Calculated properties

Q: What does SevenNet-0 (machine-learned potential) give for lithium on the aluminum site (Li_Al) in rhombohedral BiAlO3 [R3c] (1 out of 8)?
A: The substitution energy is 4.71 eV.

Q: What does HSE06 hybrid DFT give for Ca2CrSbO6 [P21/c]?
A: The theoretical bandgap is 3.58 eV.

Task: estimate the WC result for YAl2InN4 [P2/m].
Answer: conduction-band effective mass 0.30 mₑ

Task: estimate the r2SCAN meta-GGA result for Nb7Rh [R-3m].
Answer: electronic density of states near the Fermi level (within about 0.4 eV) 0.858 states/eV per atom